DFT results

Calculations on tetragonal La4P3Se (space group I4/mmm, no. 139) with PBEsol (remark: without LO-TO splitting) yield a maximum zone-center phonon frequency (no LO-TO splitting) of 259 cm⁻¹.
With MACE-MPA-0 (machine-learned potential), we obtain for hexagonal Sc4SnN2Se (space group P-6m2, no. 187) a formation energy per atom of -1.52 eV/atom.
With PBEsol, we obtain for tetragonal Cu3BiS4 (space group I-42m, no. 121) (remark: without LO-TO splitting) a maximum zone-center phonon frequency (no LO-TO splitting) of 305 cm⁻¹.
With PBEsol+D3, we obtain for tetragonal Ga2SiSe (space group I-42d, no. 122) an average volume per atom of 23.0 Å³/atom.